Computed values

Within rev-vdW-DF2//r²SCAN+rVV10, the reaction MoCl5 → MoCl4* + Cl* at a full inhibitor layer of 3-hexyne (bound by hexyne → C6H10*; 0.6 per nm²) on disordered RuO2 adlayer on Ru(0001) with surface OH coverage of 3.8 per nm² (model of native RuOx on Ru) (surface cell area 1.57 nm²) (remark: not checked against measurements; from a constrained structure, not a true saddle; its electronic state is in doubt; one patch of a glass that a learned potential made) is found to have a transition-state energy referenced to the reactants at infinite separation of -1.58 eV, an activation energy Ea referenced to the adsorbed state of 0.03 eV and an increase in TS energy caused by the inhibitor, relative to the uninhibited surface, each at its best site of 0.17 eV.

The reaction Si-H* + Hf(MeCp)2Me(OMe) → Si-OMe* + HfH(MeCp)2Me (Hf(MeCp)2Me(OMe) = methoxo(methyl)bis(methylcyclopentadienyl)hafnium) on 4H-SiC(0001) with 1 ML of H (one atop each surface Si) (in-plane cell area 0.98 nm², pressure of the gas 10 Pa) was studied in transition-state theory on r²SCAN+rVV10 (remark: this method missed its lab check on sticking probabilities; a lower path may exist; on the hexagonally stacked one of this polytype's two terraces; with estimated vibrations), where its log10 of the site-normalized net reaction rate in s⁻¹ at 150 °C, with competing channels neglected equals -30.2, its log10 of the site-normalized net reaction rate in s⁻¹ at 250 °C, with competing channels neglected equals -25.5, its log10 of the site-normalized net reaction rate in s⁻¹ at 350 °C, with competing channels neglected equals -22.2 and its log10 of the site-normalized net reaction rate in s⁻¹ at 450 °C, with competing channels neglected equals -19.8.

Within RPBE//r²SCAN+rVV10, the reaction O-H* + Ru(C6H6)(chd) → O-Ru(C6H6)(chd·H)* (Ru(C6H6)(chd) = (benzene)(1,3-cyclohexadiene)ruthenium) on O-covered TiN(111) (1 ML O in the sites the next N layer would occupy), 1/3 of the O carrying H (surface cell area 0.93 nm²) (remark: r2SCAN+rVV10 missed its lab check on barriers; a lower path may exist; the saddle may be that of another motion) is found to have an activation energy Ea referenced to the adsorbed state of 1.88 eV and a transition-state energy referenced to the reactants at infinite separation of 2.07 eV.

The reaction Ru(EtCp)2 → Ru(EtCp)* + EtCp* (Ru(EtCp)2 = bis(ethylcyclopentadienyl)ruthenium) at a full inhibitor layer of imidazole (bound by imidazole → C3H3N2* + ½ H2; 6.1 per nm²), less one molecule per cell, on clean Cu(111) surface (in-plane cell area 1.48 nm², pressure of the gas 10 Pa) was studied in transition-state theory on rev-vdW-DF2//r²SCAN+rVV10 (remark: not checked against measurements; a surface atom is drawn up, over an unknown barrier; from a constrained structure, not a true saddle; its electronic state is in doubt; with estimated vibrations), where its log10 of the first-order rate constant for reaction of the adsorbed species, in s⁻¹, at 250 °C equals -27.6.

(2,4-dimethylpentadienyl)(ethylcyclopentadienyl)ruthenium adsorbed on a full inhibitor layer of ethanol (bound by EtOH → C2H5O* + ½ H2; 5.7 per nm²) on clean Ru(0001) surface (surface cell area 1.57 nm²) was studied in r²SCAN+rVV10, where its closest H···H contact between the adsorbed molecule and the inhibitor layer equals 2.19 angstrom, its height of the precursor's Ru relative to the undisturbed layer's topmost non-H atom equals 3.2 angstrom and its net Bader charge on the adsorbed molecule equals 0.00 e.

Within rev-vdW-DF2//r²SCAN+rVV10, the reaction MoCl5 → MoCl5* (in which the surface's O-H bond parts) on GaN(0001), with OH on three in four of the top Ga atoms and H2O on the rest (1.05 nm² cell) (remark: not checked against measurements; the polar slab has an unscreened field; the slab has a lower form) is found to have a reaction energy to the adsorbed products, relative to the separated reactants of -1.18 eV.

The reaction [C3H4F3S]* + Hf(NMe2)4 → NMe2* + [C3H4F3S]Hf(NMe2)3 (Hf(NMe2)4 = tetrakis(dimethylamido)hafnium) at a full inhibitor layer of CF3C2H4SH (bound by CF3C2H4SH + OH* → C3H4SF3* + H2O; 3.3 per nm²) on amorphous HfO2 with 6.7 OH per 100 Å² of surface (surface cell area 1.19 nm²) was studied in HSE06-D3(BJ)//r²SCAN+rVV10 (remark: not checked against measurements; one patch of a glass that a learned potential made), where its reaction energy to the adsorbed products, relative to the separated reactants equals -0.67 eV and its ΔE_rxn (separated reactants → separated products) equals 0.19 eV.

The reaction Cl* + Hf(NEtMe)4 → NEtMe* + HfCl(NEtMe)3 (Hf(NEtMe)4 = tetrakis(ethylmethylamido)hafnium) on β-Si3N4(0001) slab with surface densities of 6.0 nm⁻² for Cl and 6.0 nm⁻² for NH (surface cell area 1.50 nm²) was studied in HSE06-D3(BJ)//r²SCAN+rVV10 (remark: r2SCAN+rVV10 missed its lab check on barriers), where its activation energy Ea referenced to the adsorbed state equals 2.51 eV and its transition-state energy referenced to the reactants at infinite separation equals 1.73 eV.

The reaction N-H* + Hf(MeCp)2Me(OMe) → N-Hf(MeCp)2(OMe)* + CH4 (Hf(MeCp)2Me(OMe) = methoxo(methyl)bis(methylcyclopentadienyl)hafnium) on (NH2 + H)/Si(100)-(2×1) (1 NH2 and 1 H per dimer, all NH2 on the same side of the row) (surface cell area 1.18 nm²) was studied in r²SCAN+rVV10 (remark: this method missed its lab check on barriers), where its transition-state energy referenced to the reactants at infinite separation equals 0.28 eV.

The reaction [C4H9S]* + HfCl4 → Cl* + [C4H9S]HfCl3* at a full inhibitor layer of butanethiol (bound by BuSH → C4H9S* + ½ H2; 5.0 per nm²), less one molecule per cell, on Mo(110), with half a layer of O in threefold hollows (2×1) (1.82 nm² cell, gas at 10 Pa) was studied in transition-state theory on optB88-vdW//r²SCAN+rVV10 (remark: not checked against measurements; from a constrained structure, not a true saddle; the reference layer relaxed to a lower form; the top may be a constrained point on the way into the layer; with estimated vibrations), where its activation energy for reaction out of the adsorbed state from the Arrhenius equation at 250 °C equals 0.30 eV, its log10 of the first-order rate constant for reaction of the adsorbed species, in s⁻¹, at 250 °C equals 9.1, its log10 of the reverse rate constant in s⁻¹ at 250 °C equals 1.9 and its log10(r_fwd / s⁻¹) per site at 250 °C, reverse reaction neglected equals 1.2.

The reaction Ru(C5H5)* + H2 → RuH(C5H5)* + H* (with that H on an atom that held the fragment) on amorphous Ta2O5 at an OH density of 4.7 nm⁻², with the O-Ru(C5H5)* product of RuCp2 + O-H* → O-Ru(C5H5)* + CpH (surface cell area 1.27 nm²) was studied in r²SCAN+rVV10 (remark: one patch of a glass that a learned potential made; the slab has a lower form), where its Bader charge of the reacting O atom at the transition state equals -1.25 e and its Bader charge of the reacting Ru atom at the transition state equals 0.74 e.

Within r²SCAN+rVV10, (cyclopentadienyl)trimethoxohafnium adsorbed on a full inhibitor layer of aniline (bound by aniline → C6H6N* + ½ H2; 2.7 per nm²), less one molecule per cell, on clean W(110) surface (surface cell area 1.48 nm²) (remark: not checked against measurements) is found to have an adsorption energy for molecular (undissociated) adsorption, negative if favorable of -1.13 eV.

Within transition-state theory on optB88-vdW//r²SCAN+rVV10, MoOCl4 adsorbed on distorted bare cubic TaN(100) surface (in-plane cell area 1.54 nm², pressure of the gas 10 Pa) (remark: not checked against measurements; a bond of the adsorbed molecule is much longer than in the gas; a structure isn't fully relaxed; its electronic state is in doubt; the ideal slab's distortion is peculiar to this cell) is found to have a log10 θeq of the intact molecule at 250 °C, neglecting reactions of 0.0.

Within transition-state theory on r²SCAN+rVV10, the reaction O-[C4H12NSi]* + MoCl5 → O-MoCl4* + [C4H12NSi]Cl at a full inhibitor layer of bis(dimethylamino)dimethylsilane (bound by SiMe2(NMe2)2 + H* → SiC4H12N* + C2H7N; 2.0 per nm²) on amorphous MoO3 with 4.1 OH/nm² (model of the native oxide on Mo) (in-plane cell area 1.46 nm², pressure of the gas 10 Pa) (remark: not checked against measurements; a structure isn't fully relaxed; one patch of a glass that a learned potential made; with estimated vibrations) is found to have a log₁₀ of the Arrhenius prefactor for the surface reaction starting from the adsorbed state, in s⁻¹, at 400 °C of 13.1 and a log10 of the first-order rate constant for reaction of the adsorbed species, in s⁻¹, at 400 °C of 6.5.

The reaction MoCl5 → MoCl4* + Cl* at a full inhibitor layer of phenylphosphonic acid (bound by PhPO3H2 + OH* → PC6H6O3* + H2O; 3.6 per nm²) on amorphous Al2O3 with 7.2 OH per 100 Å² of surface (surface cell area 1.11 nm²) was studied in r²SCAN+rVV10 (remark: an unconfirmed saddle; one patch of a glass that a learned potential made; the slab has a lower form), where its r‡(Mo–O) for the reacting atoms equals 2.93 angstrom, its r‡(Cl–Al) for the reacting atoms equals 2.99 angstrom, its r‡(Mo–Cl) for the reacting atoms equals 2.38 angstrom and its r‡(O–Al) for the reacting atoms equals 1.85 angstrom.

HfCl4 adsorbed on a full inhibitor layer of acetylacetone (enol) (bound by Hacac + OH* → C5H7O2* + H2O; 2.8 per nm²), less one molecule per cell, on Cu2O(100) with 5.6 bridging OH per nm² (a model of copper's native oxide) (1.43 nm² cell, gas at 10 Pa) was studied in transition-state theory on optB88-vdW//r²SCAN+rVV10 (remark: not checked against measurements; with estimated vibrations), where its log10 θeq of the intact molecule at 250 °C, neglecting reactions equals 0.0.